Calculated properties

## (001)-oriented CaGa<sub>4</sub>Ir surface (space group Pmma), 6.9 Å thick film
GGA-PBEsol results
DOS within ~0.2 eV of E<sub>F</sub>: 0.789 states/eV per atom

## (010)-oriented NiPt<sub>3</sub>RhW surface (space group Cmcm), 14.0 Å thick film
HSE results
DOS within ~0.2 eV of E<sub>F</sub>: 0.615 states/eV per atom

## (10-10)-oriented Al<sub>3</sub>CoNi<sub>2</sub>Zr<sub>3</sub> surface (space group P-62m), 11.7 Å thick film
GGA-PBEsol results
DOS within ~0.2 eV of E<sub>F</sub>: 0.822 states/eV per atom

## VWGe4 (space group C2/m), (110) surface, 6.1 Å film
DFT-LDA results
DOS within ~0.2 eV of E<sub>F</sub>: 0.556 states/eV per atom